| Formula | Symmetry | System | Method | S LVM energy (lowest of 3 modes, fixed host) [meV] | S vibrational energy ħω (middle of three modes, frozen host lattice) [meV] | Energy of the highest of the three local vibrational modes of S in a frozen host lattice [meV] |
|---|---|---|---|---|---|---|
| TaN | No. 189 | S interstitial defect, energetically most favorable site, S dislodges N and takes its place, 5 Ta and 6 N around S, host N moved off regular sites | r2SCAN | 56 | 60 | 65 |
| Mo$_{2}$C | No. 60 | interstitial S diffusion, resting configuration: S on an C site, C pushed out, highest-energy saddle for in-plane (010) diffusion, S bonded to 6 Mo and 2 C, C atoms shifted from lattice positions | r2SCAN | 38 | 49 | 56 |